| formula | space group | case | method | remark | result |
|---|---|---|---|---|---|
| double perovskite Sr2LuBiO6 | - | Hf substituting for Lu, 1 in 4 | hybrid DFT (HSE06) | doubtful: it includes the strain energy of another functional's geometry | substitution energy -0.25 eV |
| Sc3ZnO | P63/m | neutral C interstitial, 30-atom cell | DFT (LDA) | - | density of states within about 0.4 eV of the Fermi level 0.775 states/eV per atom |